the Cl_Ti substitutional defect at the (011) twin boundary in C54-type TiSi2 (one solute atom per 1.13 nm², with a the shortest axis and c the longest) was studied in r2SCAN (remark: not checked against measurements; the solute relaxes over 1 Å off that site), where its energy change on moving the solute from a substitutional site in bulk TiSi2 to the most stable segregation site equals -1.19 eV.